BaGeOSTe (No. 19) by HSE06+D3 -> magnetic moment 0.00 μB/atom
CsNO₄P₂ (No. 31) by r2SCAN -> volume 17.5 Å³/atom